1. freestanding anatase (I41/amd) TiO$_{2}$ (101) slab with 6 cation layers, 2×1 cell, bare, doped with 2 Sc for Ti and 1 O vacancy per 39 Å² cell, dopants in the middle layers: r²SCAN+rVV10 (remark: not checked against measurements) avg. effective CN of Sc 5.95, mean Sc–ligand bond length 2.074 Å, average Bader charge of Sc 2.11 e, Sc–Sc NN distance 3.93 Å, smallest separation between scandium and a vacant oxygen site 3.87 Å, mean change of the bond vectors well away from the dopants 0.04 Å